Simulation summary

Compound	Case	Theory	Remark	Segregation energy from its most stable site in bulk Cu (negative if bound) (mean per solute atom) [eV]
S at the asymmetric 52.2° grain boundary (3 -4 0)/(2 -11 10) (Σ75) in fcc Cu	lowest arrangement found, 8.34 solute atoms per nm²	r2SCAN	not checked against measurements; the solute changed the boundary's structure; a lower structure may exist	-1.22